Calculated properties

SnRh₃ (P6₃/mmc, hexagonal) by r2SCAN+rVV10 => average DOS within approximately ±0.2 eV of the Fermi level 0.784 states/eV per atom
Bi₂Ni (C2/m, monoclinic), at 0.5 GPa by HSEsol => average DOS within approximately ±0.2 eV of the Fermi level 0.357 states/eV per atom